Simulation summary

According to DFT-HSE06, AlHgCl4 (space group P-1) has a calculated minimum direct band gap of 3.89 eV.
According to DFT-HSE06, Bi(C2O4)(OH) (space group Pnma) has a calculated minimum direct band gap of 4.52 eV, a calculated band gap including spin-orbit coupling of 4.02 eV, a ρ of 4.76 g/cm^3 and an energy relative to competing phases of 69 meV per atom.